| Formula | Space group | Case | Functional | Remark | Surface energy [J/m²] | measured |
|---|---|---|---|---|---|---|
| Cd1 Hg4 Se4 Te1(010) slab | Imm2 | d_slab = 6.7 Å | PET-MAD-S 1.6+D3(BJ) (machine-learned potential) | - | 0.36 | - |
| C1 N2 Zr3(001) slab | I4/mmm | d_slab = 20.8 Å | PBEsol | - | 1.38 | - |
| Cd1 Sb1(010) slab | Pbca | d_slab = 12.2 Å | PET-MAD-S 1.6 (machine-learned potential) | - | 0.44 | - |
| Ca1 Si2 Zr1(010) slab | Amm2 | d_slab = 6.1 Å | PBE | - | 1.49 | - |
| Si4 Ta1 Ti1(010) slab | P21/m | d_slab = 3.6 Å | PBE | - | 1.56 | - |
| Ta3CN2 | Imm2 | (010) surface, 9.0 Å film | PET-OMAD-S (machine-learned potential) | - | 3.46 | - |
| orthorhombic OsB2(100) slab | - | d_slab = 8.6 Å | PET-OMAD-S (machine-learned potential) | - | 2.72 | - |
| Hf1 N2 Zr1(11-20) slab | P-6m2 | d_slab = 6.3 Å | PBEsol | - | 2.77 | - |
| alpha-quartz SiO2(0001) slab | P3221 | d_slab = 12.7 Å | PW91 | doubtful: it includes the strain energy of another functional's geometry | 2.25 | SiO2 (quartz, P3121): mean surface energy = 0.78 J/m² (powder) |
| γ-TiCu(110) slab | P4/nmm | d_slab = 4.4 Å | PET-MAD-S 1.6 (machine-learned potential) | - | 2.04 | - |
| Hf1 O4 Zr1(010) slab | P21/m | d_slab = 5.4 Å | PBE | - | 1.45 | - |
| IrPd2NiGe2 | P-4m2 | (001) surface, 19.3 Å film | LDA | doubtful: it includes the strain energy of another functional's geometry | 1.58 | - |
| rock-salt NaCl(001) slab | Fm-3m | d_slab = 11.2 Å | PET-MAD-S 1.6 (machine-learned potential) | - | 0.20 | surface energy = 0.3 J/m² ((001) face, extrapolated to 0 K, cleavage or contact angle) |
| ZrTa2C3 | Immm | (001) surface, 4.8 Å film | PET-OMat-S (machine-learned potential) | - | 3.55 | - |
| LiInSe2 | Pna21 | (010) surface, 12.8 Å film | PET-OMAD-S+D3(BJ) (machine-learned potential) | - | 0.63 | - |
| Hf4CN3 | C2/m | (010) surface, 4.8 Å film | PBEsol | - | 3.44 | - |
| Al1 Co1(10-10) slab | R-3m | d_slab = 4.6 Å | PET-OMat-S (machine-learned potential) | - | 1.57 | - |
| K1 La1 O6 Ti2(100) slab | I-42m | d_slab = 5.5 Å | r2SCAN+rVV10 | - | 1.14 | - |
| rock-salt CsCl | Fm-3m | (110) surface, 22.5 Å film | WC | - | 0.23 | - |
| rock-salt HfN(110) slab | - | d_slab = 7.9 Å | PBEsol | - | 3.09 | - |
| As1 Nb1(110) slab | I41md | d_slab = 8.5 Å | MACE-MPA-0 (machine-learned potential) | - | 1.67 | - |
| B19 TiPt(100) slab | Pmma | d_slab = 9.1 Å | r2SCAN | doubtful: it includes the strain energy of another functional's geometry | 1.98 | - |
| Al2 Sn1(11-20) slab | P6222 | d_slab = 11.2 Å | PET-OMAD-S (machine-learned potential) | - | 0.58 | - |
| ω-Zr | P6/mmm | (0001) surface, 11.4 Å film | r2SCAN | - | 2.17 | Zr (α (hcp), P63/mmc): mean surface energy = 1.9 J/m² |